DFT results

Task: estimate the r²SCAN result for Ir$_{3}$MnNdB (space group P6/mmm, hexagonal).
Answer: E$_{f}$ -0.68 eV atom⁻¹

Task: estimate the GGA-PBEsol result for YbBrF (space group P4/nmm, tetragonal).
Answer: f → unoccupied band transition energy within Hubbard-I 3.0 eV

Q: What does r2SCANh give for cubic TiCaO$_{3}$ (space group Pm$\bar{3}$m, cubic)?
A: The calculated direct gap E$_{g}$^dir is 3.66 eV, the density ρ is 3.98 g cm⁻³ and the energy above the convex hull of competing phases is 63 meV per atom.
Measurements on TiCaO3 (orthorhombic perovskite, Pnma) find a smallest direct gap of 3.5 eV (Gamma-Gamma, approximate). Measurements on TiCaO3 (perovskite, Pnma) find a density of 4 g/cm³ (approximate).

Task: estimate the HSE result for Tl$_{4}$NaO$_{2}$Br (space group C2/c, monoclinic).
Answer: calculated direct gap E$_{g}$^dir 1.22 eV